HSE06 predicts that tetragonal FeS₄Sc₂ (I4₁/amd, tetragonal) has a DOS near E_F (about ±0.4 eV) of 0.000 states/eV per atom and a maximum site-projected spin moment of 3.471 μ_B.